Computed values

MgY3ONSe3 (P21/m, no. 11); r2SCAN+rVV10; modulus of rigidity (G): 41 GPa; elastic modulus: 104 GPa
FeNbAs4 (Cm, no. 8); r2SCAN; calculated density: 7.15 g/cm3; energy relative to the most stable decomposition products: 144 meV per atom; atomisation energy per atom: 3.98 eV/atom; D(E_F): 0.36 per eV per atom